Calculations on the gas-phase dissociative electron attachment e⁻ + MoO2F → MoOF⁻ + O with CCSD(T)//ωB97X-D3(BJ) (remark: not checked against measurements; some of this molecule's thresholds have a large triples correction) yield a 0 K thermochemical limit for the reaction of 4.97 eV.